Simulation summary

According to HSE06 (partly with r²SCAN force constants) + T-matrix and Boltzmann transport, interstitial molybdenum in 4H-carborundum (4H polytype, neutral, 1e20 defects/cm³, 300 K, relaxation-time approximation) (remark: the same calculation in r2SCAN missed its lab check; from a small supercell, whose images affect the defect strongly) has a phonon frequency f_50 at 50% of the accumulated κ_ph of 2.4 THz and a Λ_ph at 50% cumulative κ_ph of 1700 nm.
At the HSE06 (partly with r²SCAN force constants) + T-matrix and Boltzmann transport level, a substitutional lanthanum impurity in cubic diamond (carbon) (+1 charge state, 1 × 10²⁰ defects per cm³, at 300 K within the relaxation time approximation, excluding scattering by free carriers) (remark: the same calculation in r2SCAN missed its lab check on dopants that give free carriers; from a small supercell, whose images affect the defect strongly) shows a phonon frequency f_50 at 50% of the accumulated κ_ph of 12 THz and a Λ_ph at 50% cumulative κ_ph of 120 nm.
At the r²SCAN + T-matrix and Boltzmann transport level, interstitial molybdenum in c-elemental silicon (charge state 0, defect concentration 1×10²⁰ cm⁻³, T = 300 K, within the RTA) (remark: this method missed its lab check) shows a phonon frequency f_50 at 50% of the accumulated κ_ph of 1.5 THz and a Λ_ph at 50% cumulative κ_ph of 1300 nm.
According to HSE06 (partly with r²SCAN force constants) + T-matrix and Boltzmann transport, a vanadium substitutional on gallium in ZnInGaO4 (IGZO) (R3m) (single-mode RTA at T = 300 K, ordered approximant, net defect charge +2 e, 1×10²⁶ defects/m³, e-ph scattering omitted) (remark: the same calculation in r2SCAN missed its lab check on dopants that give free carriers; the defect's scattering is probably a little low; the real, disordered material conducts heat much less well) has a phonon frequency f_50 at 50% of the accumulated κ_ph of 1.7 THz and a Λ_ph at 50% cumulative κ_ph of 200 nm.
At the r²SCAN + T-matrix and Boltzmann transport level, interstitial oxygen in 2H-aluminium nitride (charge state 0, defect concentration 1×10²⁰ cm⁻³, T = 300 K, within the RTA) (remark: this method missed its lab check) shows a phonon frequency f_50 at 50% of the accumulated κ_ph of 3.6 THz and a Λ_ph at 50% cumulative κ_ph of 490 nm.
At the HSE06 (partly with r²SCAN force constants) + T-matrix and Boltzmann transport level, a carbon substitutional on oxygen in corundum (aluminum(III) oxide) (charge state -1, 1 unpaired electron, free-carrier scattering neglected, defect concentration 1 × 10²⁰ cm⁻³, T = 300 K, RTA) (remark: the same calculation in r2SCAN missed its lab check on dopants that give free carriers; the defect's scattering is probably a little low; leaves out scattering by the defect's spin or reorientation) shows a phonon frequency f_50 at 50% of the accumulated κ_ph of 4.7 THz and a Λ_ph at 50% cumulative κ_ph of 55 nm.